Compound & Symmetry & System & Functional & Result \\
\hline
C14H16 & P-1 & - & r²SCAN+rVV10 shifted to the HSE06 gap & long-wavelength index of refraction 1.70; clamped-ion dielectric permittivity ε(∞) 2.91; refractive index n (λ = 589 nm) 1.73; Δn(λ → ∞) 0.131; birefringence value (Δn) at λ = 589 nm 0.150; Abbe value 42 \\
monoclinic Sr2PtSb2 & C2/m & - & r²SCAN+rVV10 & free-carrier plasma energy without interband screening 2.37 eV; smallest eigenvalue of the unscreened plasma frequency tensor 1.59 eV; first (lowest) plasmon energy 12.43 eV; total solar absorptance of an opaque surface 59 %; luminous transmittance of a 10 nm thick film 35 %; hyperbolic bandwidth 0.32 eV \\
Y7AuS5 & Cmcm & - & hybrid DFT (HSE06) & calculated bandgap energy 0.00 eV \\
trigonal TlCdPaBr6 & P-31c & - & r²SCAN+rVV10 & distance to the convex hull 145 meV/atom; cohesive energy per atom 3.36 eV atom⁻¹; ρ 5.33 g/cm3; formation energy with SOC -1.175 eV atom⁻¹ \\
tetragonal Mg14ZnNiO16 & P4/mmm & - & r²SCAN+U & Pugh ratio (K/G) 1.33; P-wave velocity VP 9.24 km/s; S-wave velocity VS 5.66 km/s; vm 6.25 km/s; θ_Debye 885 K; glass limit of κ_lat 2.6 W/m·K \\
monoclinic Ba2GaSn4 & P2_1/m & tin-119 Mössbauer spectra & DFT (r2SCAN) & ⟨δ⟩ relative to CaSnO3 or SnO2 2.23 mm/s \\
LiCa2Pt4Ge3 & P-4m2 & - & DFT (r2SCAN) & 450 nm reflectance 43 %; 550 nm reflectance 52 %; 633 nm reflectance 56 %; 650 nm reflectance 57 % \\
monoclinic Fr3Rb2AtO6 & C2/m & - & DFT (r2SCAN) & me* at 12° from [10−1] 0.46 m₀; me* at 12° from [101] 0.54 m₀; electron effective mass along b 0.58 m₀ \\
orthorhombic KNaP3 & Fmmm & - & DFT (r2SCAN) & average K Bader charge 0.80 e; average Na Bader charge 0.85 e; average P Bader charge -0.55 e \\
triclinic AsN2H6 & P-1 & - & r²SCAN+rVV10 & formation energy per atom -0.26 eV atom⁻¹ \\
orthorhombic La3Ni4 & Cmcm & - & DFT (r2SCAN) & mean atomic volume 20.1 A^3/atom \\
hexagonal LuAgSn & P6_3mc & - & DFT (r2SCAN) & spectral position of the reflectivity minimum 410 nm; reflectance R(λ_dip) 45 % \\